First-principles data

ordered Hf0.5Zr0.5SnS4 in C2/m; DFT (r2SCAN); theoretical VBM–CBM gap: 0.7 eV